DFT results

r2SCAN+rVV10 run on triclinic C7H24NNaO5S2 in P-1 finished: first-neighbor distance r(O–H) = 0.97 angstrom, first-neighbor distance r(C–H) = 1.09 angstrom, first-neighbor distance r(C–N) = 1.34 angstrom, first-neighbor distance r(C–S) = 1.71 angstrom, first-neighbor distance r(Na–O) = 2.35 angstrom
DFT (r2SCAN) run on Ca3Ni3Ga in Cmcm finished: Ni–Ni nearest-neighbor distance = 2.40 angstrom, first-neighbor distance r(Ni–Ga) = 2.43 angstrom, first-neighbor distance r(Ca–Ni) = 2.79 angstrom
DFT (r2SCAN) run on BaYMn2S5 in P4/mmm finished: first-neighbor distance r(Mn–S) = 2.35 angstrom, first-neighbor distance r(Y–S) = 2.89 angstrom, first-neighbor distance r(Ba–S) = 3.31 angstrom
r2SCAN+U run on tetragonal K2MgNiF6 in P4/mmm finished: first-neighbor distance r(Mg–F) = 1.98 angstrom, first-neighbor distance r(Ni–F) = 2.00 angstrom, first-neighbor distance r(K–F) = 2.81 angstrom